We ran PBEsol on GaIn3N6Sc2 (space group Cm, No. 8) (remark: doubtful) and found that its hole mass (harmonic mean over directions) is 0.506 m_e. When Al2AsP (space group R3m, No. 160) is calculated with PBEsol, the hole mass (harmonic mean over directions) is 0.278 m_e, the shear modulus (Hill average) is 42.51 GPa, the Young's modulus (Hill average) is 108.2 GPa, the elastic constant C11 is 144.3 GPa and the elastic constant C12 is 51.19 GPa. We ran PBEsol on CuGaO8W2 (space group P2, No. 3) (remark: doubtful) and found that its hole mass (harmonic mean over directions) is 3.195 m_e. When GeMgO2 (space group P4mm, No. 99) (3 GPa) is calculated with LDA, the hole mass (harmonic mean over directions) is 0.991 m_e. When AsIn2P (space group P3m1, No. 156) is calculated with PBE (remark: doubtful: the gap is so narrow that the bands may be inverted), the hole mass (harmonic mean over directions) is 0.055 m_e. We ran PBE on AgAlSSe (space group Cc, No. 9) (+1.5% equibiaxial strain in (010), other strain components zero) and found that its hole mass (harmonic mean over directions) is 0.501 m_e, its energy relative to the unstrained cell is 3.954 meV/atom and its mean in-plane stress, positive in tension is 1.812 GPa. We ran r²SCAN on HfZr2GeO8 (space group Amm2) (remark: doubtful) and found that its hole mass (harmonic mean over directions) is 1.712 m_e. When PbMg4Se5 (space group Imm2) (on the lattice of PbCd4Se5) is calculated with vdW-DF2 (remark: doubtful), the hole mass (harmonic mean over directions) is 3.210 m_e. We ran PBE+D3 on Al2InN3 (space group Cm, No. 8) (ε_biax = +1.6% in the (100) plane) (remark: doubtful) and found that its hole mass (harmonic mean over directions) is 1.137 m_e. When Ga3In2N6Sc (space group P31m, No. 157) (lattice parameters set to ScIn2Al3N6 values) is calculated with PBEsol (remark: doubtful), the hole mass (harmonic mean over directions) is 1.401 m_e. We ran PBE on cubic BaO3Ti (ε_biax = +2.4% in the (001) plane) (remark: doubtful) and found that its hole mass (harmonic mean over directions) is 1.205 m_e. We ran PBE on Mg2SiO4 (space group Fd-3m) (+3.6% shear strain between [001] and [110]) (remark: doubtful) and found that its hole mass (harmonic mean over directions) is 2.319 m_e. When K3InCl6 (space group Fm-3m) is calculated with r²SCAN (remark: doubtful), the hole mass (harmonic mean over directions) is 2.182 m_e. We ran WC on O10Ta3V (space group Pm, No. 6) (9 GPa) and found that its hole mass (harmonic mean over directions) is 2.102 m_e. We ran LDA on BaCaZr2O6 (space group Amm2) (remark: doubtful) and found that its hole mass (harmonic mean over directions) is 1.786 m_e. We ran PBE on GeO6Sn5 (space group Cm, No. 8) (lattice parameters set to CdSn5O6 values) and found that its hole mass (harmonic mean over directions) is 1.242 m_e. When O5TiW (space group Pm, No. 6) (7.5 GPa) is calculated with PBE, the hole mass (harmonic mean over directions) is 1.843 m_e. We ran LDA on Al2GaN4Y (space group P3m1, No. 156) and found that its hole mass (harmonic mean over directions) is 0.821 m_e. We ran PBEsol on NbO8ScTaY (space group P2, No. 3) (under uniaxial strain of -3.6% in the [001] direction, other dimensions fixed) and found that its hole mass (harmonic mean over directions) is 1.784 m_e, its energy relative to the unstrained cell is 14.45 meV/atom and its uniaxial stress, positive in tension is -10.58 GPa. We ran PBEsol on W2MoO9 (space group Cmmm) (-1% biaxial strain in the (001) plane) (remark: doubtful: the gap is so narrow that the bands may be inverted) and found that its hole mass (harmonic mean over directions) is 1.867 m_e. When BClLi4N2 (space group P4/mmm, No. 123) is calculated with PBEsol (remark: doubtful), the hole mass (harmonic mean over directions) is 1.749 m_e. When HfZr2O6 (space group C2) is calculated with AM05 (remark: doubtful), the hole mass (harmonic mean over directions) is 2.143 m_e. We ran r²SCAN on Cl2F2Ti (space group Cmmm, No. 65) (remark: doubtful) and found that its hole mass (harmonic mean over directions) is 1.515 m_e. When a two-dimensional crystal of FRb is calculated with vdW-DF-cx (remark: doubtful), the hole mass (harmonic mean over directions) is 1.950 m_e. When a two-dimensional crystal of BiSb5Se3Te6 (uniaxial ε = +1.5% along the shortest lattice translation) is calculated with PBEsol (remark: doubtful), the hole mass (harmonic mean over directions) is 0.412 m_e. When Ga3S2Se (space group C2/m, No. 12) (ε_biax = -0.8% in the (010) plane) is calculated with r2SCAN+rVV10, the hole mass (harmonic mean over directions) is 0.350 m_e. When beta-N4Si3 (ε_biax = +2% in the (0001) plane) is calculated with GFN1-xTB (tight binding), the hole mass (harmonic mean over directions) is 1.831 m_e, the energy relative to the unstrained cell is 11.39 meV/atom and the mean in-plane stress, positive in tension is 7.870 GPa. We ran PBE+D3 on MgO2Zn (space group P3m1, No. 156) (ε_biax = -1% in the (10-10) plane) (remark: doubtful) and found that its hole mass (harmonic mean over directions) is 0.771 m_e. When SrAl2ZrO6 (space group I-42m) (on the lattice of BaAl2ZrO6) is calculated with PBEsol, the hole mass (harmonic mean over directions) is 1.012 m_e. When GaInN2 (space group P63mc, No. 186) (6 GPa) is calculated with PBEsol, the hole mass (harmonic mean over directions) is 0.691 m_e. When Cd2Zn3Se4Te (space group Imm2) is calculated with LDA (remark: doubtful: the gap is so narrow that the bands may be inverted), the hole mass (harmonic mean over directions) is 0.087 m_e. When BaHfO6PbZr (space group Pmmm, No. 47) (under uniaxial strain of -1% in the [010] direction) is calculated with rSCAN (remark: doubtful), the hole mass (harmonic mean over directions) is 1.606 m_e.